amorphous InGaZnO4 of low density (4.75 g/cm³), O atom (bonded to 2 Ga and 1 Zn at 1.83 to 1.95 Å), defect-free, quenched sample 8 by r2SCAN meta-GGA (remark: such values missed their lab check; a learned potential made the glass; the sign means little, as η is near 1) → ¹⁷O quadrupolar coupling constant C_Q -5.07 MHz, asymmetry parameter η of the electric field gradient tensor 0.91